Computed values

formula & space group & case & functional & remark & result \\
\hline
P$_{4}$SO$_{6}$ & P2$_{1}$/c & at 2 GPa & rVV10 & without LO-TO splitting & highest optical phonon frequency at Γ 900 cm-1 \\
ordered Mg$_{0.25}$Zn$_{0.75}$Se$_{0.125}$S$_{0.125}$Te$_{0.75}$ & Cm & on the lattice of Cd2Zn6SeSTe6 & r²SCAN & - & calculated smallest direct gap 1.821 eV \\